crystal  symmetry  case  theory  remark  result
LaHfNi2Ge2  P-3m1  on the lattice of LaTiNi2Ge2  PBEsol  -  calculated bandgap energy 0.00 eV
ordered TaSe0.75S1.25  P3m1, no. 156  -  optB88-vdW  -  density of electronic states g(E) within roughly 0.4 eV on either side of the Fermi level 0.493 states/eV per atom
LaTlSSe  P-6m2  -  r2SCAN+rVV10  -  mean atomic volume 30.2 Å³ per atom
Ca3Zn  P-6m2  -  LDA  -  mean atomic volume 32.2 Å³ per atom
CsErS2  R-3m  +1.2% biaxial strain in the (0001) plane  HSE06  -  calculated bandgap energy 3.18 eV
K2SSe3Y2  Cm, no. 8  -  PBEsol  doubtful: it relaxed to a cell whose proportions differ from the given one's by over 8%  orientationally averaged effective hole mass (harmonic average) 0.445 m_e; Voigt–Reuss–Hill shear modulus 23.00 GPa; Hill-averaged Young's modulus 57.83 GPa; maximum phonon frequency at Γ (simulation cell) 245.2 cm^-1; KYS2–KYSe2 mixing energy (P-3m1 endmembers as reference) 3.949 meV atom⁻¹; ν (Hill average) 0.257
WS  P-6m2  -  PET-OMAD-S (machine-learned potential)  -  ΔH_f 0.00 eV per atom
ordered GaAs0.25Sb0.75  Pmm2, no. 25  -  HSE06  -  ΔH_f -0.29 eV per atom